Crystal & System & Theory & Remark & ε$_{∞}$ along a & b-axis optical permittivity & ε$_{∞}$ along c \\
\hline
perovskite SrTiO3 with 1 Ba for Sr in 4 formula units & (001) film clamped to the lattice of SrVO3, space group Cmm2, pseudocubic axes a ≤ b & PBEsol & the same calculation in PBEsol on the r2SCAN+rVV10 structure missed its lab check; for one orientation of the dopants & 6.20 & 6.14 & 5.41 \\